Calculated properties

Calculations on NaInGeO4 in Pnma with r2SCAN+rVV10 yield a maximum eigenvalue of the hole effective-mass tensor of 32.63 m0, a VB1–VB2 splitting at the VBM of 0.06 eV, a minimum CB to CB+1 separation ΔE_min around the CBM of 1.76 eV, a minimum splitting between the top two valence bands near the VBM of 0.00 eV, a splitting between the spin-up and spin-down conduction band minima of 0.00 eV and a depth of the highest opposite-spin valence state below the valence band maximum of 0.00 eV. With r2SCAN+rVV10, we obtain for cubic PbZrO3 in Pm-3m a maximum eigenvalue of the hole effective-mass tensor of 1.61 m0, a VB1–VB2 splitting at the VBM of 0.81 eV, a minimum CB to CB+1 separation ΔE_min around the CBM of 1.37 eV and a minimum splitting between the top two valence bands near the VBM of 0.00 eV. Calculations on Cs2GeCl6 in Fm-3m with r2SCAN+rVV10 yield a maximum eigenvalue of the hole effective-mass tensor of 2.72 m0, a VB1–VB2 splitting at the VBM of 0.00 eV, a minimum CB to CB+1 separation ΔE_min around the CBM of 4.26 eV and a minimum splitting between the top two valence bands near the VBM of 0.00 eV. With r2SCAN+rVV10, we obtain for rhombohedral perovskite BiAlO3 a maximum eigenvalue of the hole effective-mass tensor of 2.52 m0, a VB1–VB2 splitting at the VBM of 0.72 eV, a minimum CB to CB+1 separation ΔE_min around the CBM of 1.88 eV and a minimum splitting between the top two valence bands near the VBM of 0.24 eV. With r2SCAN, we obtain for BiICl2 in P-1 a maximum eigenvalue of the hole effective-mass tensor of 3.92 m0, a VB1–VB2 splitting at the VBM of 0.27 eV, a minimum CB to CB+1 separation ΔE_min around the CBM of 0.27 eV and a minimum splitting between the top two valence bands near the VBM of 0.10 eV. With r2SCAN+rVV10, we obtain for LiSbClF5 in P1 (remark: or more) a maximum eigenvalue of the hole effective-mass tensor of 50 m0. Calculations on BeGa2Br4 in P21 with r2SCAN+rVV10 yield a maximum eigenvalue of the hole effective-mass tensor of 2.42 m0, a VB1–VB2 splitting at the VBM of 0.10 eV, a minimum CB to CB+1 separation ΔE_min around the CBM of 0.11 eV, a minimum splitting between the top two valence bands near the VBM of 0.06 eV, a splitting between the spin-up and spin-down conduction band minima of 0.00 eV and a depth of the highest opposite-spin valence state below the valence band maximum of 0.00 eV. Calculations on HgTh(AsO4)2 in I-4 with r2SCAN+rVV10 yield a maximum eigenvalue of the hole effective-mass tensor of 4.40 m0, a VB1–VB2 splitting at the VBM of 0.29 eV, a minimum CB to CB+1 separation ΔE_min around the CBM of 2.79 eV and a minimum splitting between the top two valence bands near the VBM of 0.00 eV. Calculations on PbInF7 in P21 with r2SCAN+rVV10 (remark: or more) yield a maximum eigenvalue of the hole effective-mass tensor of 50 m0. Calculations on PbAs2O6 in P-31m with r2SCAN+rVV10 yield a maximum eigenvalue of the hole effective-mass tensor of 0.95 m0, a VB1–VB2 splitting at the VBM of 1.63 eV, a minimum CB to CB+1 separation ΔE_min around the CBM of 2.05 eV and a minimum splitting between the top two valence bands near the VBM of 1.42 eV. With r2SCAN+rVV10, we obtain for PbZnF6 in R-3 a maximum eigenvalue of the hole effective-mass tensor of 3.61 m0, a VB1–VB2 splitting at the VBM of 0.00 eV, a minimum CB to CB+1 separation ΔE_min around the CBM of 5.00 eV and a minimum splitting between the top two valence bands near the VBM of 0.00 eV. With r2SCAN+rVV10, we obtain for SrTiTeO6 in P312 a maximum eigenvalue of the hole effective-mass tensor of 9.65 m0, a VB1–VB2 splitting at the VBM of 0.35 eV, a minimum CB to CB+1 separation ΔE_min around the CBM of 1.11 eV and a minimum splitting between the top two valence bands near the VBM of 0.18 eV. Calculations on YBiO2Cl2 in P4/nmm with r2SCAN+D4 (remark: or more) yield a maximum eigenvalue of the hole effective-mass tensor of 50 m0. Calculations on TlAlF6 in R-3 with r2SCAN+rVV10 yield a maximum eigenvalue of the hole effective-mass tensor of 3.76 m0, a VB1–VB2 splitting at the VBM of 0.13 eV, a minimum CB to CB+1 separation ΔE_min around the CBM of 5.00 eV and a minimum splitting between the top two valence bands near the VBM of 0.06 eV. Calculations on Be3Ga7AlI16 in P1 with r2SCAN+rVV10 yield a maximum eigenvalue of the hole effective-mass tensor of 17.19 m0, a minimum CB to CB+1 separation ΔE_min around the CBM of 0.06 eV and a minimum splitting between the top two valence bands near the VBM of 0.13 eV. With r2SCAN+rVV10, we obtain for beta-GaAlO3 a maximum eigenvalue of the hole effective-mass tensor of 6.60 m0, a VB1–VB2 splitting at the VBM of 0.68 eV, a minimum CB to CB+1 separation ΔE_min around the CBM of 2.20 eV and a minimum splitting between the top two valence bands near the VBM of 0.33 eV.